DFT results

## HfZrN2 (space group Pmma), -1.2% biaxial strain in the (010) plane
PET-MAD-S 1.6 (machine-learned potential) results
strain energy E_s: 5.942 meV/atom
average in-plane stress (σ_xx + σ_yy)/2 (tensile > 0): -6.882 GPa

## RbFeF4 (space group P4/mmm), (001) biaxial strain, ε = +3%
DFT (r2SCAN) results
remark: doubtful
strain energy E_s: 13.30 meV/atom

## orthorhombic PtSi, (001) biaxial strain, ε = -1.5%
PET-OMAD-S (machine-learned potential) results
strain energy E_s: 5.816 meV/atom
average in-plane stress (σ_xx + σ_yy)/2 (tensile > 0): -3.963 GPa

## ScInN2 (space group P4/mmm), +3% uniaxial strain along [001], other dimensions held
DFT (r2SCAN) results
strain energy E_s: 9.504 meV/atom
uniaxial tensile stress (negative in compression): 7.927 GPa

## CuZr (space group Pm-3m), +0.8% strain applied along the [110] axis
MACE-MPA-0 (machine-learned potential) results
strain energy E_s: 0.284 meV/atom
uniaxial tensile stress (negative in compression): 0.652 GPa

## alpha-Si3N4, -1% strain applied along the [1-100] axis
DFT (PBEsol) results
strain energy E_s: 1.101 meV/atom
uniaxial tensile stress (negative in compression): -3.288 GPa

## Co5Pt2Cu (space group P3m1), +1.5% biaxial strain in the (0001) plane
PET-OMat-S (machine-learned potential) results
strain energy E_s: 6.751 meV/atom
average in-plane stress (σ_xx + σ_yy)/2 (tensile > 0): 5.513 GPa

## ordered Sn0.5Ge0.5Se0.5Te0.5, two-dimensional (2D) nanosheet, uniaxially strained in-plane by -1.6%, normal to a shortest lattice vector
PBE+D3(BJ) results
strain energy E_s: 0.637 meV/atom
in-plane uniaxial stress (+ tensile, − compressive): -0.266 N/m

## NaScF4 (space group P-6), (11-20) biaxial strain, ε = +2%
DFT (r2SCAN) results
strain energy E_s: 3.844 meV/atom
average in-plane stress (σ_xx + σ_yy)/2 (tensile > 0): 3.209 GPa

## MgCdZnO3 (space group P3m1), -0.75% strain applied along the [1-100] axis
CHGNet 0.3.0 (machine-learned potential) results
strain energy E_s: 0.029 meV/atom
uniaxial tensile stress (negative in compression): -0.529 GPa

## ZrRuN2 (space group R-3m), +1.5% uniaxial strain along [11-20]
SevenNet-0+D3(BJ) (machine-learned potential) results
strain energy E_s: 0.309 meV/atom
uniaxial tensile stress (negative in compression): 0.746 GPa

## PdAu (space group R-3m), -1.2% strain applied along the [1-100] axis
PET-OMAD-S (machine-learned potential) results
strain energy E_s: 0.794 meV/atom
uniaxial tensile stress (negative in compression): -1.363 GPa

## MgVPCl (space group P4/mmm), (001) biaxial strain, ε = -0.75%
DFT (PBE) results
strain energy E_s: 0.897 meV/atom
average in-plane stress (σ_xx + σ_yy)/2 (tensile > 0): -1.243 GPa

## HfZr3O8 (space group Amm2), -3% biaxial strain in the (001) plane
SevenNet-0 (machine-learned potential) results
strain energy E_s: 33.40 meV/atom
average in-plane stress (σ_xx + σ_yy)/2 (tensile > 0): -15.48 GPa

## rock-salt KF, +1% strain applied along the [111] axis
CHGNet 0.3.0 (machine-learned potential) results
strain energy E_s: 0.145 meV/atom
uniaxial tensile stress (negative in compression): 0.248 GPa

## BaTe3 (space group P-421m), +2.4% uniaxial strain along [100], other dimensions held
PET-OMat-S (machine-learned potential) results
strain energy E_s: 2.629 meV/atom
uniaxial tensile stress (negative in compression): 0.995 GPa